DFT results

V3S2, Ti substituting for V (13-fold site) in a sheet, 16.7% Ti
functional: DFT-LDA
density of states within about 0.4 eV of the Fermi energy: 0.720 states/eV per atom

LaAgO(1 0 0) slab [#129], 8.0-Å-thick slab
functional: GGA-PBEsol
surface energy σ: 0.73 J m-2

baddeleyite (zirconium oxide), point defect Bi_Zr, substituted fraction x = 1/16
functional: DFT-LDA
remark: doubtful: it includes the strain energy of another functional's geometry
substitution energy: 8.97 eV

HgZn2O3(0 1 0) slab [#43], 5.1-Å-thick slab
functional: HSE
calculated minimum vertical band gap: 3.188 eV

La2Ir3PdAl4 [P-4m2], neutral Pd-on-La antisite, 40-atom cell
functional: OFR2
density of states within about 0.4 eV of the Fermi energy: 0.557 states/eV per atom

BaCaSn2O6 [Pmn21]
functional: HSE
calculated widest DOS gap near the Fermi level E_F: 3.369 eV
calculated highest occupied to lowest unoccupied eigenvalue gap: 3.369 eV

Al4PAs2Sb [#38], neutral point defect V_Al (next to 2 As and 2 P), 32 atoms per supercell, pure elements as reference
functional: vdW-DF2
remark: doubtful: it includes the strain energy of another functional's geometry
energy of formation: 3.86 eV

LaCoPbGeSi [#44]
functional: HSE
V/N: 20.2 Å³ per atom

In4Ga3Te6Se [#2], neutral point defect V_Te (next to 2 Ga and 4 In), simulation box of 28 atoms
functional: r²SCAN
density of states within about 0.4 eV of the Fermi energy: 0.333 states/eV per atom

AlN [F-43m], Ni substituting for Al, 1 in 27
functional: PBEsol+SOC
calculated widest DOS gap near the Fermi level E_F: 1.467 eV
calculated highest occupied to lowest unoccupied eigenvalue gap: 0.627 eV
expt.: undoped AlN (zincblende, F-43m): band gap = 5.34 eV

Ga2MnWO8 [Cmmm], neutral O interstitial, 24-atom cell
functional: r²SCAN
largest host-atom relaxation distance: 0.784 angstrom

Hf2ZrNi4Si4 [#12], neutral point defect Ni_Si (9-fold site), simulation box of 33 atoms
functional: GGA-PBEsol
density of states within about 0.4 eV of the Fermi energy: 0.498 states/eV per atom

zinc tantalate(1 0 0) slab [#44], 8.4-Å-thick slab
functional: r²SCAN+rVV10
surface energy σ: 1.46 J m-2

RbCdInCl6(11-20) slab [#149], 13.3-Å-thick slab
functional: N12
remark: doubtful: it includes the strain energy of another functional's geometry
surface energy σ: 0.09 J m-2

Zr5Te6 [#164], point defect Hf_Zr (site 4 of 4), substituted fraction x = 1/15
functional: rev-vdW-DF2
density of states within about 0.4 eV of the Fermi energy: 0.615 states/eV per atom

Zr5AlSn2 [#15]
functional: SG4
density of states within about 0.4 eV of the Fermi energy: 0.984 states/eV per atom

TiGeO4 [#18], point defect Ga_Ge, substituted fraction x = 1/8
functional: r²SCAN+D3(BJ)+SOC
substitution energy: 1.41 eV

Fe2MnSnN [#123]
functional: SOGGA
remark: doubtful: the result may owe much to the strain of another method's geometry
density of states within about 0.4 eV of the Fermi energy: 1.086 states/eV per atom
DOS spin polarization near E_F: -9.86 %
maximum spin magnetic moment on a single atom: 1.797 μ_B

Sc2PdCu [#123], neutral point defect V_Sc, simulation box of 32 atoms
functional: HSE
density of states within about 0.4 eV of the Fermi energy: 0.551 states/eV per atom

V2MnBr6 [#12]
functional: HSE
remark: not the ground state; doubtful: it includes the strain energy of another functional's geometry
E_form: -1.52 eV atom⁻¹

NiCu4 [I4/mmm], neutral Cu vacancy (next to 8 Cu and 4 Ni), 25-atom cell, Ni-rich
functional: HSE
remark: doubtful: it includes the strain energy of another functional's geometry
energy of formation: 1.30 eV

Au4Ag5In, (100)-oriented slab, ~7 Å thick, indexed on the ordered crystal's axes, outermost Ag replaced by Pt
functional: r²SCAN
remark: doubtful
E_vac − E_F: 4.99 eV

In2CoNiSb2(11-20) slab [#160], 8.7-Å-thick slab
functional: GGA-PBEsol
surface energy σ: 0.88 J m-2

Hg3Zn5S6Se2 [P3m1], neutral Zn vacancy (site 4 of 5), 48-atom cell, from the pure elements
functional: MACE-MPA-0 (machine-learned potential)
energy of formation: 2.73 eV